| Formula | Space group | System | Functional | Remark | Result |
|---|---|---|---|---|---|
| magnesium germanide (Mg2Ge) | P31m | - | HSE06 hybrid DFT | - | density of states within about 0.4 eV of the Fermi level 0.171 states/eV per atom |
| CaMg5Sc4 | P4/mmm | neutral Ca-on-Mg antisite defect (Ca_Mg) (site 3 of 3), 40 atoms per supercell | HSE06 hybrid DFT | - | density of states within about 0.4 eV of the Fermi level 0.759 states/eV per atom |
| AsCo6P5Ta3 | P31c | two solute atoms far from each other | HSE06 hybrid DFT | - | density of states within about 0.4 eV of the Fermi level 0.364 states/eV per atom |
| NbNiCuAl | F-43m | neutral Al-on-Nb antisite, 32-atom cell | DFT-LDA | - | density of states within about 0.4 eV of the Fermi level 0.482 states/eV per atom |
| TiCo2P2 | I4/mmm | - | DFT (PBEsol) | doubtful: it relaxed to a cell whose proportions differ from the given one's by over 8% | density of states within about 0.4 eV of the Fermi level 0.708 states/eV per atom; spin polarisation near the Fermi level 7.38 %; largest spin moment on one atom 0.368 μB |
| Co20FeMnNi2 | Amm2 | - | DFT (PBEsol) | doubtful | density of states within about 0.4 eV of the Fermi level 1.065 states/eV per atom; spin polarisation near the Fermi level -32.25 %; largest spin moment on one atom 2.279 μB; energy of mixing from FeCo10Ni and MnCo10Ni in the Pmm2 structure -3.198 meV/atom |
| Al4Au3Ca2Mg | P-4m2 | neutral H interstitial (H_i), 30 atoms per supercell | HSE06 hybrid DFT | - | density of states within about 0.4 eV of the Fermi level 0.392 states/eV per atom |
| Mg2Pd3Y | P4/mmm | neutral O interstitial (O_i), 24 atoms per supercell | vdW-DF3-opt2 | - | density of states within about 0.4 eV of the Fermi level 0.386 states/eV per atom |
| AsCu3S4 | P-43m | neutral K interstitial (K_i), 32 atoms per supercell | BEEF-vdW | - | density of states within about 0.4 eV of the Fermi level 0.392 states/eV per atom |
| NbMnPt14 | P4/mmm | neutral Pt vacancy (site 2 of 5), 32-atom cell | DFT (PBEsol) | - | density of states within about 0.4 eV of the Fermi level 1.042 states/eV per atom; spin polarisation near the Fermi level 9.43 %; largest spin moment on one atom 3.654 μB |
| HfNb2Pd15Si3 | Cmmm | - | DFT (PBEsol) | - | density of states within about 0.4 eV of the Fermi level 0.618 states/eV per atom; shear modulus (Hill average) 66.86 GPa; Young's modulus (Hill average) 180.7 GPa; highest zone-centre vibration of the computed cell 358.0 cm⁻¹; energy of mixing from NbPd5Si and HfPd5Si in the P4/mmm structure 1.379 meV/atom; Poisson's ratio (Hill average) 0.351 |
| AsFe2LaN | Cmcm | - | DFT (PBEsol) | - | density of states within about 0.4 eV of the Fermi level 0.738 states/eV per atom |
| Al4CoCu | P3m1 | neutral Co vacancy defect (Vac_Co), 24 atoms per supercell | HSE06 hybrid DFT | - | density of states within about 0.4 eV of the Fermi level 0.289 states/eV per atom; spin polarisation near the Fermi level -7.28 %; net spin moment of the cell 2.603 μB; largest spin moment on one atom 1.029 μB |
| ordered Hf0.75Ti0.25Al2 | R3m | substitutional Nb impurity at the Ti site (Nb_Ti), sublattice concentration 1/4 | optB88-vdW | - | density of states within about 0.4 eV of the Fermi level 0.429 states/eV per atom |
| Co4InMn | F-43m | neutral In vacancy defect (Vac_In), 24 atoms per supercell | HSE06 hybrid DFT | - | density of states within about 0.4 eV of the Fermi level 0.423 states/eV per atom; spin polarisation near the Fermi level -35.32 %; largest spin moment on one atom 4.139 μB |
| ordered Ta0.5Nb0.5C | R3m | - | HSE06 hybrid DFT | - | density of states within about 0.4 eV of the Fermi level 0.081 states/eV per atom |
| Ag3Mg3Pd2 | P-62m | neutral Mg vacancy defect (Vac_Mg), 24 atoms per supercell | r2SCAN meta-GGA | - | density of states within about 0.4 eV of the Fermi level 0.305 states/eV per atom |
| Al5Ge | Cmmm | neutral Al-on-Ge antisite defect (Al_Ge), 36 atoms per supercell | r2SCAN+SOC | - | density of states within about 0.4 eV of the Fermi level 0.384 states/eV per atom |
| VAu3 | Pmmn | - | DFT (PBEsol) | - | density of states within about 0.4 eV of the Fermi level 0.854 states/eV per atom; largest spin moment on one atom 2.069 μB |
| CuNb2Zn3 | P63/mmc | - | HSE06 hybrid DFT | - | density of states within about 0.4 eV of the Fermi level 0.639 states/eV per atom |
| GeInPd5 | P4/mmm | neutral Ge vacancy defect (Vac_Ge), 28 atoms per supercell | HSE06 hybrid DFT | - | density of states within about 0.4 eV of the Fermi level 0.309 states/eV per atom |
| PtSnTi6 | Pm-3 | substitutional Au impurity at the Pt site (Au_Pt), sublattice concentration 1/4 | DFT (PBEsol) | - | density of states within about 0.4 eV of the Fermi level 1.147 states/eV per atom |
| ordered Hf0.5Ti1.5P | I4mm | neutral P vacancy defect (Vac_P) (next to 1 Hf and 8 Ti), 30 atoms per supercell | r2SCAN meta-GGA | - | density of states within about 0.4 eV of the Fermi level 0.653 states/eV per atom |
| As2CoRuSr | I-4m2 | substitutional Ba impurity at the Sr site (Ba_Sr), sublattice concentration 1/5 | AM05 | - | density of states within about 0.4 eV of the Fermi level 0.489 states/eV per atom |
| Se10Sn3Ti2 | P-1 | substitutional Sb impurity at the Sn site (Sb_Sn) (site 2 of 2), sublattice concentration 1/6 | rVV10 | - | density of states within about 0.4 eV of the Fermi level 0.404 states/eV per atom |
| Ir2PdZn4 | I4/mmm | neutral Pd vacancy defect (Vac_Pd), 28 atoms per supercell | r2SCAN+D3(BJ)-ATM+SOC | - | density of states within about 0.4 eV of the Fermi level 0.295 states/eV per atom |
| HfPdZn4 | P4/mmm | - | DFT (PBEsol) | - | density of states within about 0.4 eV of the Fermi level 0.453 states/eV per atom |
| A15 V3Pd | Pm-3n | Mn substituting for V, 1 in 24 | r2SCAN meta-GGA | doubtful | density of states within about 0.4 eV of the Fermi level 1.036 states/eV per atom; spin polarisation near the Fermi level -2.69 %; net spin moment of the cell 0.275 μB; largest spin moment on one atom 3.259 μB |
| antiperovskite InNNi3 | - | substitutional Cd impurity at the In site (Cd_In), sublattice concentration 1/8 | HSE12 | - | density of states within about 0.4 eV of the Fermi level 0.207 states/eV per atom |
| Ag5Au7 | C2/m | substitutional Zn impurity at the Ag site (Zn_Ag) (next to 5 Ag and 7 Au), sublattice concentration 1/15 | r2SCAN meta-GGA | - | density of states within about 0.4 eV of the Fermi level 0.263 states/eV per atom |
| Ni2Rh7 | P-31m | substitutional Co impurity at the Ni site (Co_Ni), sublattice concentration 1/6 | r2SCAN meta-GGA | - | density of states within about 0.4 eV of the Fermi level 1.294 states/eV per atom; spin polarisation near the Fermi level -1.25 %; net spin moment of the cell 14.88 μB; largest spin moment on one atom 2.252 μB |
| ordered Hf0.75Zr0.25Co | R-3m | neutral Co-on-Hf antisite defect (Co_Hf) (site 2 of 2), 32 atoms per supercell | DFT (PBEsol) | - | density of states within about 0.4 eV of the Fermi level 0.885 states/eV per atom; spin polarisation near the Fermi level -2.73 %; net spin moment of the cell 6.075 μB; largest spin moment on one atom 0.759 μB |